crystal; case; theory; remark; result
Mo(110), with half a layer of O in threefold hollows (2×1); "F atom (bonded to 3 Mo of the surface; one of 2 alike) of reacted MoF6 (split into F4Mo (on Mo and O) and 2 × F (on Mo)), coverage 0.89 per nm²"; r2SCAN ΔSCF on r2SCAN+rVV10 geometries; "its lab check passed, but had no case like this; other products may be lower"; binding energy of the F 1s photoemission line (zero at the Fermi level, calibrated using one measured line) 684.57 eV
gas-phase dissociative ionization e⁻ + Se(OH)(OEt) → Se(OH) + OEt⁺ (rearranged) + 2 e⁻; -; B2GP-PLYP-D3(BJ)//ωB97X-D3(BJ); not checked against measurements; thermochemical reaction threshold ΔE(0 K) 8.71 eV